When TlAu2Sb (P4/mmm) is calculated with optB88-vdW (remark: without LO-TO splitting), the highest Γ-point phonon frequency is 122 1/cm. We ran vdW-DF-cx on TiCoAgAl (I-4m2) (remark: without LO-TO splitting) and found that its highest Γ-point phonon frequency is 353 1/cm. We ran r2SCAN+D3(BJ) on CBr<sub>3</sub>F (Pnma) (at 6 GPa) (remark: without LO-TO splitting) and found that its highest Γ-point phonon frequency is 1059 1/cm. When Pt<sub>3</sub>Pd<sub>4</sub> (R3) is calculated with HSE06 (remark: without LO-TO splitting), the highest Γ-point phonon frequency is 205 1/cm. We ran HSE06 on Zr<sub>2</sub>MnZn (P4/mmm) (remark: without LO-TO splitting) and found that its highest Γ-point phonon frequency is 265 1/cm. We ran r2SCAN+D3(BJ) on WMo<sub>2</sub>TiSe<sub>8</sub> (P3m1) (remark: without LO-TO splitting) and found that its highest Γ-point phonon frequency is 351 1/cm. We ran MACE-MPA-0 (machine-learned potential) on TlMgBiI<sub>6</sub> (P312) (remark: without LO-TO splitting) and found that its highest Γ-point phonon frequency is 188 1/cm. We ran r²SCAN on CuHf (Pm-3m) (remark: without LO-TO splitting) and found that its highest Γ-point phonon frequency is 145 1/cm.